DFT results

We ran LDA on AlCNi3 (space group Pm-3m) (-2.25% biaxial strain in the (001) plane) and found that its cell volume per atom is 9.8 A^3/atom. We ran PET-OMat-S (machine-learned potential) on NaScN2I2 (space group P4/mbm) and found that its B0 is 28 GPa. We ran CHGNet 0.3.0 (machine-learned potential) on ReO3-type tungstia (+2% biaxial strain in the (110) plane) and found that its energy relative to the unstrained structure is 13.07 meV atom⁻¹ and its direction-averaged in-plane stress σip (positive for tension) is 7.369 GPa. We ran PBEsol on Os4AlGaO8 (space group F-43m) and found that its mass per unit volume is 10.62 g/cm3, its mean nearest-neighbor separation is 1.929 Å, its lattice parameter a is 8.511 Å and its ⟨dNN⟩ (Os site, 6-fold coordination) is 2.117 Å. We ran rev-vdW-DF2 on Ti4VN5 (space group Immm) (remark: doubtful: it includes the strain energy of another functional's geometry) and found that its E_f is -1.79 eV/atom. When Ti8Si7Ge (space group P2/m) (+1.2% uniaxial strain along [100]) is calculated with PBE, the maximum distance from Si to its first-shell neighbors is 2.976 Å and the average lateral strain is -0.324 %. When PbSc2Te4 (space group I-4m2) (at 3 GPa) is calculated with revPBE, the cell volume per atom is 31.3 A^3/atom. When FeCo2Ni (space group P-6m2) is calculated with r2SCAN, the calculated VBM–CBM gap is 0.00 eV. When BiSbGa2Te6 (space group Pm) is calculated with PBE+D3(BJ), the cell volume per atom is 29.1 A^3/atom. We ran PBE on CdHgSeTe (space group P3m1) (-2% biaxial strain in the (0001) plane) and found that its energy relative to the unstrained structure is 6.069 meV atom⁻¹ and its direction-averaged in-plane stress σip (positive for tension) is -1.412 GPa. We ran SevenNet-l3i5 (machine-learned potential) on Ag2HgSiO4 (space group Pc) (remark: without LO-TO splitting) and found that its highest optical phonon frequency at Γ is 824 1/cm. When Mg3ZnO4 (space group P4/mmm) (-1.2% uniaxial strain along [001]) is calculated with PBE+D2, the calculated minimum vertical band gap is 3.363 eV. When PdPtNi2 (space group R-3m) is calculated with PET-OMat-S (machine-learned potential), the stiffness matrix element C44 is 74.66 GPa, the Poisson's ratio (Voigt–Reuss–Hill average) is 0.318, the polycrystalline longitudinal sound velocity is 4.851 km/s, the transverse elastic wave velocity in the polycrystal is 2.507 km/s and the θD from elastic constants is 352.1 K. When a 2D sheet of SnGeBi4Te8 (+1.2% biaxial strain in its plane) is calculated with HSE06@PBE, the ionisation energy is 5.24 eV. We ran LDA on InGaAl2O6 (space group Cm) (remark: doubtful) and found that its hole effective mass (harmonic mean over directions) is 1.300 m_0. We ran TPSS on ZrMoSe5 (space group Pm) (at 2.5 GPa) (remark: doubtful: the cells may differ in a second way, such as a distortion that only some of them made, so their differences needn't come from the stated change) and found that its density of states within about 0.4 eV of the Fermi energy is 0.467 states/eV per atom.